According to DFT-r2SCAN, an extra Ti atom in amorphous Ta4N5 (relaxed from the largest voids, mean over sites) (remark: a learned potential made the glass) has a Bader effective charge of Ti at its stable site, positive for electron loss of 1.76 e, a volume assigned to titanium at rest by Bader partitioning of the charge density of 8.5 Å^3, a magnetic moment of Ti at rest of 0.0 μB and a nearest-neighbour distance from Ti at its equilibrium position of 1.96 Å.